Simulation summary

compound; symmetry; system; method; remark; result; experiment
CsGaSe2; C2; neutral missing Cs atom, 32 atoms per supercell, pure elements as reference; HSE06; doubtful: it includes the strain energy of another functional's geometry; E_f 4.0 eV; -
Ti3Pt5; P4/mmm; (110) surface, 7.0 Å film; PBEsol; -; vacuum work function 4.7 eV; -
ZrTiSn; -; (001) thin film, film thickness ~8 Å, plane indexed on the ordered lattice, Ga replacing the outermost Sn atoms; WC; -; vacuum work function 3.1 eV; -
Ta2O5; Pmmn; Rh substituting for Ta, 12.5% Rh; HSE06; -; "calculated largest spacing between adjacent energy levels near the Fermi level 1.887 eV; calculated E_LUMO − E_HOMO 1.887 eV; net spin magnetic moment per cell 2 Bohr magnetons; highest spin magnetic moment among all atomic sites 0.807 Bohr magnetons"; undoped Ta2O5 (phase not stated): band gap 4.1 eV (approximate value)
Sc4FeCo3; I4/mmm; (100) surface, 4.3 Å film; HISS; doubtful: it includes the strain energy of another functional's geometry; surface formation energy 0.9 J/m^2; -
CoSeBr; Pmmn; atomically thin sheet, 2 monolayers; PBEsol+DMFT; -; calculated band gap 0.0 eV; -
Cd4SSe3; Amm2; neutral Se-on-S antisite, 32-atom cell; HSE06; -; "calculated largest spacing between adjacent energy levels near the Fermi level 1.588 eV; calculated E_LUMO − E_HOMO 1.588 eV"; -
HfNiSi3; Cmmm; (010) surface, 10.1 Å film; HSE06; doubtful: it includes the strain energy of another functional's geometry; surface formation energy 2.0 J/m^2; -